Simulation summary

- a-Si3N4 surface model with NH2 and NH terminations (areal densities of 4.3 and 4.3 nm⁻², respectively), band of the antisymmetric Si-C stretch of CH3 bonded to Si (mixed with the rock of CH3 bonded to Si; the lower in wavenumber of 2 such; 2 modes per cell) at the reacting site after the step N-H* + SiMe3(NMe2) → N-SiMe3* + HNMe2, lateral cell size 1.2 nm²: PBEsol (remark: not checked against measurements; one small patch, and a learned potential made the glass; the product may have lower forms) IR intensity per cell with the field normal to the surface 11 km/mol
- amorphous InGaZnO4 surface carrying 6.9 × 10¹⁴ OH/cm², band of the symmetric C-H stretch of CH3 bonded to Al (2 modes per cell) at the reacting site before the step O-H* + O-AlMe2* → (O)2AlMe* + CH4 (earlier: AlMe3 monomer binds at O-H and loses Me as CH4), lateral cell size 1.2 nm²: PBEsol (remark: not checked against measurements; one small patch, and a learned potential made the glass) IR intensity per cell with the field normal to the surface 4.1 km/mol
- hydroxylated monoclinic HfO2(-111) with terminal and bridging OH densities of 2.3 and 2.3 nm⁻² respectively, band of the twist of CH2 bonded to C and Si (mixed with the rock of CH3 bonded to C; the higher in wavenumber of 2 such; one mode per cell) at the reacting site after the step O-H* + Si(nPr)Cl3 → O-Si(nPr)Cl2* + HCl, lateral cell size 1.3 nm²: PBEsol (remark: not checked against measurements; the product may have lower forms) IR intensity per cell with the field normal to the surface 0.0 km/mol
- fully OH-passivated Si(111) (one group on each first-layer atom), band of the rock of CH3 bonded to Si (mixed with the antisymmetric Si-C stretch of CH3 bonded to Si; the 2nd highest in wavenumber of 3 such; 2 modes per cell) at the reacting site after the step O-H* + SiMe3(NMe2) → O-SiMe3* + HNMe2, lateral cell size 1.2 nm²: PBEsol (remark: not checked against measurements; an idealized termination; the product may have lower forms) IR intensity per cell with the field normal to the surface 0.2 km/mol
- SiO2(101) (α-cristobalite, 4.9 single silanols/nm²), band of the rock of CH3 bonded to Al (the higher in wavenumber of 2 such; 3 modes per cell) at the reacting site after the step O-SiMe3* + [AlMe2(OiPr)]2 → O-Al2Me3(OiPr)2* + SiMe4 (earlier: SiMe3(NMe2) binds at O-H and loses NMe2 as HNMe2), lateral cell size 1.6 nm²: r2SCAN+rVV10 (remark: not checked against measurements; the product may have lower forms; less sure, as it couples to atoms that were held) IR intensity per cell with the field normal to the surface 100 km/mol
- NH2/H-terminated AlN(10-10) (one NH2 on each surface Al, one H on each surface N), band of the torsion of NH2 bonded to Al (mixed with the wag of NH2 bonded to Al; rock of NH2 bonded to Al; one mode per cell) at the reacting site before the step N-H* + HfCl4 → N-HfCl3* + HCl, lateral cell size 0.9 nm²: PBEsol (remark: not checked against measurements; less sure, as it couples to atoms that were held; rough, from few k-points) absolute IR intensity A per cell (E ∥ surface, both directions summed) 330 km/mol
- clean Mo(110), band of the Si-H stretch of SiH bonded to four Mo (one mode per cell) at the reacting site after the step SiH2Cl* → SiH2* + Cl* (earlier: SiH2Cl2 dissociates at its bond to Cl), lateral cell size 1.1 nm²: r2SCAN+rVV10 (remark: not checked against measurements; the product may have lower forms) IR intensity per cell with the field normal to the surface 31 km/mol
- clean Ir(111), band of the antisymmetric Mo-F stretch of F bonded to Ir and Mo (one mode per cell) at the reacting site after the step MoF6 → MoF5* + F*, lateral cell size 1.0 nm²: PBEsol (remark: not checked against measurements; the product may have lower forms) IR intensity per cell with the field normal to the surface 0.0 km/mol
- hydroxyl-covered (0001) face of alpha-Al2O3 with 15.3 bridged OH groups/nm², band of the O-H stretch of hydrogen-bonded OH bonded to two Al (the highest in wavenumber of 4 such; one mode per cell) at the reacting site after the step O-H* + (O)2HfCl2* → (O)3HfCl* + HCl (earlier: HfCl4 binds at O-H and loses Cl as HCl, then the grafted group loses Cl as HCl to another O-H), lateral cell size 1.4 nm²: PBEsol (remark: not checked against measurements; the product may have lower forms; rough, from few k-points) absolute IR intensity A per cell (E ∥ surface, both directions summed) 480 km/mol
- bare Ge(100), with buckled dimers (p(2×2)), band of the antisymmetric C-H stretch of CH3 bonded to C (7 modes per cell) at the reacting site after the step Hf(NEtMe)4 → Hf(NEtMe)3* + NEtMe*, 1.3 nm² cell: r2SCAN+rVV10 (remark: not checked against measurements; the product may have lower forms) IR intensity per cell with the field normal to the surface 29 km/mol
- bare Ru(0001), band of the C-H stretch of CH2 bonded to C and three Ru (the higher in wavenumber of 2 such; one mode per cell) at the reacting site before the step Et* + H* → C2H6 (earlier: C2H6 dissociates at a bond to H), 1.0 nm² cell: PBEsol (remark: not checked against measurements) IR intensity per cell with the field normal to the surface 0.8 km/mol